| compound | space group | measured | method | wavenumber of the most intense infrared band [cm-1] | I_IR of the strongest band [km/mol] | total infrared absorption intensity [km/mol] | highest polar LO phonon frequency [cm-1] |
|---|---|---|---|---|---|---|---|
| CaLa2PdO6 | P21/c | - | r2SCAN meta-GGA | 533 | 1175 | 8094 | 647 |
| orthorhombic Cu2SiS3 | Cmc2_1 | - | r2SCAN meta-GGA | 552 | 561 | 1813 | 583 |
| monoclinic In8Te12S3 | C2/c | - | r2SCAN+rVV10 and r2SCAN | 284 | 674 | 5507 | 307 |
| monoclinic Sr2FeN2 | C2/m | - | r2SCAN and HSE06 | 545 | 1377 | 3702 | 674 |
| monoclinic KSb2 | C2/m | - | r2SCAN+rVV10 and r2SCAN | 133 | 70.4 | 212 | 172 |
| cubic Co3S4 | Fd-3m | - | r2SCAN and HSE06 | 377 | 195 | 501 | 381 |
| ZnFeSi2O6 | C2/c | - | r2SCAN+U and HSE06 | 884 | 1473 | 6996 | 1132 |
| YPSe3S | P-1 | - | r2SCAN+rVV10 and r2SCAN | 577 | 402 | 1422 | 596 |
| orthorhombic perovskite ScAlO3 | - | - | r2SCAN meta-GGA | 512 | 688 | 4799 | 811 |
| orthorhombic BaVS3 | Cmc2_1 | - | r2SCAN and PBEsol+U | 294 | 399 | 1736 | 488 |
| hexagonal BaO | P6_3/mmc | BaO (Fm-3m): zone-centre LO phonon = 440 cm⁻¹ | r2SCAN meta-GGA | 149 | 725 | 1453 | 417 |
| orthorhombic YScS3 | Pnma | - | r2SCAN meta-GGA | 243 | 754 | 3818 | 408 |
| MgAgP | F-43m | - | r2SCAN meta-GGA | 266 | 1419 | 1549 | 328 |
| rhombohedral Na2Mg(CO3)2 | R-3 | - | r2SCAN meta-GGA | 1450 | 4741 | 6577 | 1591 |
| (C4H10N2)(C6H6O2) | P-1 | - | r2SCAN+rVV10 and r2SCAN | 2509 | 9912 | 15000 | 3445 |
| tetragonal CaAg2F8 | I422 | - | r2SCAN meta-GGA | 572 | 663 | 2215 | 626 |
| rhombohedral Sc2TiVO6 | R3 | - | r2SCAN+U and HSE06 | 425 | 3171 | 12289 | 724 |
| orthorhombic In2O3 | Pbca | - | r2SCAN meta-GGA | 286 | 554 | 3412 | 614 |
| MgSiO3 | Pbca | - | r2SCAN meta-GGA | 935 | 442 | 3406 | 1152 |
| PrCuO2 | R-3m | - | r2SCAN meta-GGA | 294 | 1259 | 2194 | 708 |
| monoclinic BaSrTiSe4 | P2_1/m | - | r2SCAN+rVV10 and r2SCAN | 376 | 229 | 1305 | 391 |
| orthorhombic VO2F | Pnma | - | r2SCAN+rVV10 and r2SCAN | 488 | 2040 | 3757 | 1115 |
| orthorhombic YCrWO6 | Pna2_1 | - | r2SCAN+U and HSE06 | 608 | 1490 | 11173 | 895 |
| cubic ZnRh2Se4 | Fd-3m | - | r2SCAN meta-GGA | 271 | 100 | 262 | 272 |